Calculated properties

r2SCAN+rVV10 with HSE06 band edges run on TiAl(101)/NaF(001) (rock salt structure) stack finished: Schottky barrier Φn = 2.47 eV
r2SCAN with HSE06 band edges run on Sc5Si3–Si(001) interface, with interfacial B (remark: this method failed its lab check) finished: Schottky barrier Φn = 0.18 eV, Schottky barrier Φp = 0.94 eV
r2SCAN with hybrid band edges run on amorphous Tb0.7Zr0.3O1.65 on GaAs (remark: a learned potential made the glass; this method failed its lab check; 4f levels left out) finished: conduction band discontinuity ΔEc (positive if higher in Tb0.7Zr0.3O1.65) = 1.912 eV, valence band discontinuity ΔEv (positive if higher in GaAs) = 2.565 eV
r2SCAN+rVV10 with HSE06 band edges run on Pb(001)/LiNbO3(11−20) (lithium niobate structure) stack finished: Schottky barrier Φn = 0.68 eV
r2SCAN+rVV10 with HSE06 band edges run on Nb3Sn(111) (Pm-3n)/Ag3PS4(010) (Pmn21) Schottky contact (remark: this method failed a lab check: a barrier's change between two metals on one substrate) finished: Schottky barrier Φn = 1.17 eV, Schottky barrier Φp = 1.13 eV
r2SCAN with HSE06 band edges run on HfNi2Si2–InAlP2(001) interface (remark: this method failed its lab check) finished: Schottky barrier Φn = 1.06 eV, Schottky barrier Φp = 1.17 eV
r2SCAN with HSE06 band edges run on MnSi–Ga2AsP(110) interface (remark: this method failed a lab check: a barrier's change between two contacts on one III–V crystal; this method failed a lab check: a barrier's change between two nitrides or other such compounds on Si or Ge) finished: Schottky barrier Φn = 1.01 eV, Schottky barrier Φp = 0.80 eV
r2SCAN+rVV10 with HSE06 band edges run on IrGe(011) (Pnma)/Nb2O5(100) (C2/c) Schottky contact (remark: this method failed a lab check: a barrier's change between two metals on one substrate) finished: Schottky barrier Φn = 0.27 eV, Schottky barrier Φp = 3.84 eV